Computed values

HSE06 hybrid DFT run on Zn5S3Se2 in R3m, rhombohedral, under 3 GPa pressure finished: calculated smallest direct gap = 2.902 eV
DFT-LDA run on In4Ga4P5As3 in P1, triclinic finished: volume = 23.4 Å³/atom
GGA-PBE run on antiperovskite Sc3InN in Pm-3m, -0.5% biaxial strain in the (001) plane finished: calculated band gap = 0.00 eV
WC run on Hf4ZrO10 in C2/m, monoclinic, under 2.5 GPa pressure finished: volume = 10.6 Å³/atom
MACE-MPA-0 (machine-learned potential) run on HfPtSi in F-43m, cubic finished: longitudinal speed of sound in a polycrystal = 4.792 km/s, transverse speed of sound in a polycrystal = 2.307 km/s, elastic Debye temperature = 290.4 K
r2SCAN meta-GGA run on Al2B2N3Sb in Amm2, orthorhombic, under 8 GPa pressure finished: calculated band gap = 0.00 eV
GGA-PBEsol run on high tridymite (SiO2), (0001)-plane biaxial strain: -1.2% finished: strain normal to the (0001) plane = 0.915 %
PET-OMAD-S (machine-learned potential) run on Ti2MoPtSi4 in Pm, +1% biaxial strain in the (001) plane finished: energy relative to the unstrained cell = 2.728 meV/atom, mean in-plane stress, positive in tension = 3.115 GPa
GGA-PBE run on Ni in Fm-3m, no spin (remark: doubtful: it includes the strain energy of another functional's geometry) finished: energy relative to the ferromagnetic start = 57.05 meV per Ni atom
GGA-PBE run on KBaTiBiO6 in F-43m, cubic, under 12 GPa pressure finished: lattice constant a = 8.033 Å, density = 6.781 g/cm³, mean distance to the nearest neighbour = 2.134 Å
GGA-PBEsol run on Ga2AlAs2Sb in Imm2, orthorhombic, -2.25% strain applied along the [100] axis (remark: without LO-TO splitting) finished: highest zone-center phonon = 362 cm-1
PET-OMAD-S (machine-learned potential) run on RhAuGe2 in Pmn2_1, orthorhombic finished: volume = 16.2 Å³/atom